monoclinic HfO2 [P21/c], Nb on Hf's site, net spin 0 μB at charge +1 and 1 μB at charge 0 / DD-r2SCAN (remark: such values missed their lab check) / E_em for electron capture at q = +1 (vertical, if radiative) 1.49 eV / vertical photoionisation energy for electron release from charge state 0 3.42 eV
α-Al2O3 [R-3c], vacancy of Al, net spin 1 μB at charge -2 and 0 μB at charge -3 / HSE06 (remark: such energies were too low in their lab check) / E_em for electron capture at q = -2 (vertical, if radiative) 4.71 eV / vertical photoionisation energy for electron release from charge state -3 7.26 eV / classical (Franck-Condon) emission energy for radiative hole capture at charge -3 0.85 eV / optical ionization energy (vertical) for hole detrapping from charge -2 3.40 eV
beta-trisilicon tetranitride, vacant N site (VN), on the N site with 3 Si neighbours at a mean 1.73 Å, net spin 1 μB at charge +2 and 0 μB at charge +1 / r²SCAN (remark: one charge is never the lowest (negative U); one charge would lose its carrier to a band; such energies were too low in their lab check) / E_em for electron capture at q = +2 (vertical, if radiative) 3.96 eV / optical ionization energy (vertical) for hole detrapping from charge +2 1.03 eV